DFT results

Formula, Case, Theory, Remark, Transition level below conduction band (0/-2) [eV], Transition level below conduction band (0/-1) [eV], Transition level below conduction band (-1/-2) [eV]
interstitial O2 in a-InGaZnO4 (cooling rate 3 K/ps), "void-adjacent site where it sits as triplet O2 in charge state 0, neither O bonded to a metal", HISS, "a learned potential made the glass; not checked against measurements, and a related check on crystals missed; one site in one model", 0.68, 0.77, 0.59